Calculated properties

According to ωB97M-V//ωB97X-D3(BJ), the gas-phase dissociative ionization e⁻ + InMe2(SH) → InMe(SH)⁺ + CH3 + 2 e⁻ (remark: not checked against measurements) has a thermodynamic energy threshold E_thr at 0 K of 9.23 eV.
At the HSE06 on r2SCAN geometries level, an O atom (bonded to 1 In and 2 Ga; to 2 In and 2 Ga without the defect; 2.60 Å from the defect) at interstitial H (charge +1; as a hydroxyl; nearest metals Zn at 2.4 Å, Zn at 2.5 Å, Zn at 2.6 Å, Ga at 2.6 Å and In at 2.6 Å) in a-InGaZnO4 (cooling rate 270 K/ps) (remark: such values missed their lab check; a learned potential made the glass) shows a ¹⁷O quadrupole coupling constant (C_Q) of 4.81 MHz.
According to optB88-vdW//rev-vdW-DF2, CH2NH* → CH2* + NH* on W(110) (remark: the same calculation in rev-vdW-DF2 missed its lab check) has a forward activation barrier from the adsorbed reactant of 0.67 eV and a transition-state level on the energy profile, with the gas-phase reactant as zero of -2.02 eV.
At the PBEsol level, interstitial Fe in MgO [Fm-3m] (charge +2, 4 unpaired electrons) shows a d(Fe–Mg) for the 3rd–4th nearest Mg atoms of 2.39 angstrom and a Fe–Mg bond-stretching force constant k (3rd–4th closest Mg atoms) of 6.7 eV/Å².
At the r2SCAN level, Al vacancy in Al2Sc [Fd-3m] (remark: this method missed its lab check on diffusion in compounds) shows an effective E_f of the defect in stoichiometric material at 300 °C of 1.61 eV.
At the r2SCAN level, an O atom (bonded to 1 In and 3 Ga at 1.86 to 2.54 Å) in amorphous In-Ga-O with In:Ga = 1:5 (quenched, defect-free, sample ID 2) (remark: such values missed their lab check; a learned potential made the glass) shows a ¹⁷O quadrupole coupling constant (C_Q) of -2.19 MHz and a ηQ of 0.81.
According to transition-state theory on rev-vdW-DF2//r2SCAN+rVV10, the reaction [C6H6N]* + MoCl5 → Cl* + [C6H6N]MoCl4* at a full inhibitor layer of aniline (bound by aniline + OH* → C6H6N* + H2O; 3.9 per nm²) on a-Ta2O5 with an OH site density of 4.7 sites/nm² (surface cell area 1.27 nm², p = 10 Pa) (remark: not checked against measurements; from a constrained structure, not a true saddle; its electronic state is in doubt; one patch of a glass that a learned potential made; the adsorbed precursor is ionized, so this holds only at about one per cell; the slab has a lower form; the top may be a constrained point on the way into the layer; with estimated vibrations) has a kB T² d ln k/dT for the reaction from the adsorbed state at 400 °C of 0.77 eV, a log10 k_fwd (k_fwd in s⁻¹, adsorbed reactant) at 400 °C of 6.9 and a log10 of the forward rate per site in s⁻¹ at 400 °C, ignoring the reverse reaction of -1.3.
At the r2SCAN+rVV10 level, bis(ethylcyclopentadienyl)ruthenium adsorbed on a full inhibitor layer of hexanethiol (bound by HexSH → C6H13S* + ½ H2; 5.7 per nm²), less one molecule per cell, on Ru (0001), bare (1.57 nm² surface unit cell) shows a minimum molecule–inhibitor H–H distance of 2.09 angstrom, a z-position of the precursor Ru relative to the top heavy atom of the undisturbed layer of 2.0 angstrom and a Bader charge of the adsorbate of 0.01 e.
At the rev-vdW-DF2 level, Hf/N-terminated HfN(100) with an adlayer of N atoms (1.03 nm² surface supercell) (remark: not checked against measurements; the program warned about an electronic state) shows an integral formation energy per adsorbate at 1.0 nm⁻², referred to gaseous N2 of 0.37 eV.
According to ωB97M-V//ωB97X-D3(BJ), the gas-phase ion-pair formation e⁻ + LaI2(OH) → LaI2⁺ + OH⁻ + e⁻ (remark: not checked against measurements) has a thermodynamic energy threshold E_thr at 0 K of 9.85 eV.
At the HISS level, Ir_Hf in baddeleyite-type hafnia (spin-polarized, total moment 1 μB at charge state -4 and 0 μB at charge state -5, not the lowest-energy structure but a metastable one at charge state -5) (remark: one charge is never the lowest (negative U); an unsure charge correction; the host also self-traps holes; such values missed their lab check) shows an emission FWHM at 0 K for hole capture in charge state -5 of 0.51 eV.
At the transition-state theory on optB88-vdW//r2SCAN+rVV10 level, the reaction Ru(tmm)(CO)3 → Ru(tmm)(CO)2* + CO (Ru(tmm)(CO)3 = tricarbonyl(trimethylenemethane)ruthenium) at a full inhibitor layer of trimethoxy(propyl)silane (bound by Si(nPr)(OMe)3 + H* → SiC5H13O2* + CH4O; 2.0 per nm²) on amorphous WO3 with 4.1 OH/nm² (model of the native oxide on W) (surface cell area 1.46 nm², p = 10 Pa) (remark: not checked against measurements; an unconfirmed saddle; one patch of a glass that a learned potential made; with estimated vibrations) shows a log₁₀ of the net reaction rate per surface site (s⁻¹) at 150 °C, side reactions ignored of -17.4, a log₁₀ of the net reaction rate per surface site (s⁻¹) at 250 °C, side reactions ignored of -14.2 and a log₁₀ of the net reaction rate per surface site (s⁻¹) at 350 °C, side reactions ignored of -12.0.
According to r2SCAN, an In atom (with a share of the trapped electrons; neighbours O at 2.10, 2.19, 2.20 and 2.37 Å; nearest metal In at 2.96 Å; 2.75 Å from the defect) at interstitial H (charge -1; as a hydroxyl; nearest metals In at 2.7 Å, In at 2.8 Å, In at 2.8 Å, Ga at 2.9 Å and Zn at 3.3 Å) in amorphous In-Ga-Zn oxide (In:Ga:Zn = 3:1:2) (remark: such values missed their lab check, which had only other elements; a learned potential made the glass; it may ionize in a larger cell; metals trap two of the electrons, and in HSE06 such forms are almost never as stable as charge +1) has a C_Q (e²qQ/h) of ¹¹⁵In of 250 MHz and a ηQ of 0.56.
According to r2SCAN, the recoil ejection of Cl from the surface of dimerized Si0.5Ge0.5(100) (2×1) with one Cl adsorbed on every dimer atom (kick 50° from the outward normal at a random open azimuth to the Cl atom, which has 1 Cl-Ge bond to the surface and is outermost, 1.22 nm² cell at 0 K) (remark: not checked against measurements) has a ΔE for removal of neutral Cl to infinity (all atoms frozen) of 3.55 eV.
According to ωB97M-V/SMD//B3LYP-D4 with no outer waters and a literature proton hydration energy, the reaction [Zn(C2HO4)(H2O)4]⁺(aq) ⇌ [Zn(C2O4)(H2O)4](aq) + H⁺(aq) (ligand, in any protonation state: oxalate) (remark: this method missed its lab check; the method's mean absolute error on like measurements is 4.1 log units) has a pKa value at 25 °C of -1.5 and a ΔG° of reaction at 25 °C of -8.7 kJ mol⁻¹.
According to r2SCAN, interstitial Ru in amorphous TaN (inserted into the largest voids, then relaxed, average over sites) (remark: not checked against measurements; a learned potential made the glass) has a solution energy with bulk ruthenium as the reference state of 0.78 eV.
At the r2SCAN level, an O atom (bonded to 2 In and 1 Ga; 3.72 Å from the defect) at an O vacancy holding two H (charge +2; as one H on metal and a hydroxyl; the missing O was bonded to 3 In and 1 Ga; nearest metals In at 2.1 Å, Ga at 2.1 Å, In at 2.4 Å, In at 2.6 Å and In at 3.3 Å) in amorphous In-Ga-O with In:Ga = 2:1 (remark: such values missed their lab check; a learned potential made the glass) shows a ¹⁷O quadrupole coupling constant (C_Q) of 5.22 MHz and a ηQ of 0.45.
According to HSE06 on r2SCAN+rVV10 geometries, layered hexagonal (held flat) AlN with Y on 41.7% of the cation sites (stress-free, one quasi-random Al28Y20N48 cell) (remark: not checked against measurements) has an energy above the wurtzite phase of 150.0 meV per formula unit.
According to HSE06-D3(BJ)//r2SCAN+rVV10, the etch step (*Ge)(*Si)(*SiCl)SiCl + HCl(g) → (*Ge)(*SiCl)SiCl2 + *SiH (HCl breaking the Si-Si back bond; Ge in place of one of the site's Si neighbours) on Si(100)-(2×1):Cl with one Cl per dimer atom (1.18 nm² supercell) (remark: not checked against measurements) has an initial-state adsorption energy Ead (negative for binding) of -0.17 eV and a ΔE_rxn from isolated reactants to product of 0.17 eV.
According to r2SCAN, an O atom (bonded to 3 In and 1 Zn; 3.12 Å from the defect) at an O vacancy holding two H (charge +2; as one H on metal and a hydroxyl; the missing O was bonded to 3 In and 1 Zn; nearest metals In at 2.0 Å, In at 2.5 Å, In at 2.6 Å, Zn at 2.6 Å and In at 3.6 Å) in amorphous InGaZnO_x (In/Ga/Zn molar ratio 5/1/3) (remark: not checked against measurements; a learned potential made the glass; without the cell's charged background, about 0.2 eV higher per unit of positive charge; with the core hole its sign may differ) has an O 1s binding energy shift in the initial-state approximation, relative to the O mean in the pristine film of 0.20 eV and an initial-state ΔBE(O 1s) vs. the same atom without the defect of 0.01 eV.
At the scalar-relativistic r2SCAN level, a free pair of neutral vanadium and silver atoms (lowest-lying state found, unrestricted orbitals) shows a Nα − Nβ at R = 0.6 Å of 2, a Nα − Nβ at R = 0.7 Å of 4, a Nα − Nβ at R = 0.8 Å of 4, a Nα − Nβ at R = 0.9 Å of 4, a Nα − Nβ at R = 1 Å of 4 and a Nα − Nβ at R = 1.1 Å of 4.
At the r2SCAN+rVV10 level, a free-standing (110) film of 14 cation layers cut from zinc blende (F-43m) ZnO (indexed with a = 4.5 Å, b = 4.5 Å, c = 4.5 Å, no adsorbates) (remark: not checked against measurements) shows an effective coordination number (ECoN) of cation layer 1, counted from the surface (average of the two surfaces) of 2.9, an effective coordination number (ECoN) of cation layer 2, counted from the surface (average of the two surfaces) of 4.0, an effective coordination number (ECoN) of cation layer 3, counted from the surface (average of the two surfaces) of 4.0, an effective coordination number (ECoN) of cation layer 4, counted from the surface (average of the two surfaces) of 4.0, an effective coordination number (ECoN) of cation layer 5, counted from the surface (average of the two surfaces) of 4.0 and an effective coordination number (ECoN) of cation layer 6, counted from the surface (average of the two surfaces) of 4.0.
At the r2SCAN on r2SCAN+rVV10 geometries level, the reaction Si-H + H2S → Si-SH + H2 of one molecule with one Si-H bond in hydrogenated amorphous silicon carbonitride (a-SiCN:H, 39 at.% H, Si36N22C28H54 cell) (at a 1.5 Å scissile bond chosen as representative, where the attacked silicon has 1 H, 1 N and 2 C ligands and the leaving hydrogen binds 1 Si) (remark: the same calculation in r2SCAN+rVV10 missed its lab check on reaction energies; the glass is a bond-switching model) shows a ΔEr (free gas + empty glass → reacted glass + free gaseous byproduct, < 0 if favorable) of -0.41 eV.
At the PBE0-D3(BJ) on r2SCAN+rVV10 geometries level, the reaction P=O + H2O → P(OH)-OH of one molecule with one P=O bond in phosphorus-doped oxide (PSG) with 1 P per 8 Si (Si32P4O74 cell) (at one 1.45 Å bond picked for a low transition state and for a low product, with the attacked P bonded to 4 O, and the double bond's O to 1 P) (remark: the same calculation in r2SCAN+rVV10 missed its lab check on reaction energies; the glass is a bond-switching model) shows an energy change on reaction, starting from the free gas and the gas-free glass (negative when favoured) of 0.00 eV.
According to r2SCAN+rVV10 on rescaled rev-vdW-DF2 geometries, Cl substituting for one Ni atom 2.0 Å beneath the (111) surface of ferromagnetic Ni (remark: the same calculation in rev-vdW-DF2 missed its lab check on pure metals) has an energy to replace nickel with chlorine, using ferromagnetic solid nickel and gas-phase HCl minus ½ H2 as reservoirs of 3.16 eV and an impurity segregation energy, E(this site) − E(same site type 4.0 Å deep) of -0.05 eV.
According to BEEF-vdW on rev-vdW-DF2 geometries, an ordered monolayer of the thiol C2H6S (R-SH → RS* + ½ H2, R = ethyl) on bare (111)-oriented gold surface (4.58 molecules per square nanometre, with 1 in the computational cell) (remark: this kind of calculation missed its lab check; without the metal adatoms that real thiolates bind; such changes were mostly too negative; without the herringbone reconstruction) has a work-function modification Δϕ due to the coating of -1.25 eV.
At the LAK on r2SCAN geometries level, a Ga atom (neighbours O at 1.80, 1.82, 1.84 and 1.88 Å; nearest metal Ga at 3.01 Å; 4.89 Å from the defect) at an O vacancy (charge +1; the missing O was bonded to 3 Ga; nearest metals Ga at 1.8 Å, Ga at 2.1 Å, Ga at 2.6 Å, Ga at 3.1 Å and Ga at 3.1 Å) in amorphous Ga-Zn oxide (Ga:Zn = 5:1) (remark: a learned potential made the glass; this form is never the stable one in HSE06) shows a site-projected s spin magnetisation (PAW sphere) of 0.001 electrons, a p-electron spin moment of the atom within its PAW sphere of 0.001 electrons and a d contribution to the atomic spin moment inside the PAW sphere of 0.001 electrons.
At the optB88-vdW//rev-vdW-DF2 level, Mo(CO)6 adsorbed on Mo(110) already carrying 4.6 NH adsorbates per square nanometre (1.75 nm² surface supercell) (remark: the same calculation in rev-vdW-DF2 missed its lab check on clean surfaces) shows an E_ads (negative if bound) of -4.27 eV and a shift in adsorption energy vs. the clean surface (positive if weaker) of 0.13 eV.
At the HSE06-D3(BJ)//r2SCAN+rVV10 with a ωB97M-V cluster correction level, the etch step (*O)2(*S)SiF + CH3F(g) → (*O)2SiF2 + *S(CH3) (CH3F breaking the Si-S back bond; S in place of one of the site's O neighbours) on (101)-oriented α-cristobalite SiO2 with 4.9 single surface silanol groups per square nanometer (1.63 nm² supercell) (remark: r2SCAN+rVV10 missed its lab check on barriers) shows an E_act (adsorbed reactants → TS) of 2.11 eV and a barrier height relative to the separated reactants of 1.72 eV.
At the r2SCAN level, Sb_Si in beta-silicon nitride (defect charge of -1) (remark: such values missed their lab check) shows an initial-state shift in N 1s core-electron binding energy (ΔCEBE) from its perfect-crystal value, for a single atom 5.0 Å from the defect center of -0.71 eV and an initial-state shift in N 1s core-electron binding energy (ΔCEBE) from its perfect-crystal value, for a single atom 5.3 Å from the defect center of -0.84 eV.
According to harmonic transition-state theory on optB88-vdW//rev-vdW-DF2, the reaction NH2* + O* → NH* + OH* on Ni/Si-terminated NiSi(111) (remark: the same calculation in rev-vdW-DF2 missed its lab check on barriers; no saddle was found on the path) has a base-10 logarithm of the per-site forward rate constant in s⁻¹ at 200 °C and unit coverages of 5.2, a base-10 logarithm of the per-site forward rate constant in s⁻¹ at 300 °C and unit coverages of 6.4, a base-10 logarithm of the per-site forward rate constant in s⁻¹ at 400 °C and unit coverages of 7.3 and a 300 °C reverse rate constant per site at unit coverages, log10(k/s⁻¹) of 9.5.
At the harmonic transition-state theory on rev-vdW-DF2 level, Rh(C2H4)(CO)2* → Rh(CO)2* + C2H4* on Al/Rh-terminated RhAl(110) (remark: this method missed its lab check on barriers) shows a log10(kf/s⁻¹) at 200 °C of 7.5, a log10(kf/s⁻¹) at 300 °C of 8.7, a log10(kf/s⁻¹) at 400 °C of 9.5 and a 300 °C reverse rate constant per site at unit coverages, log10(k/s⁻¹) of 6.8.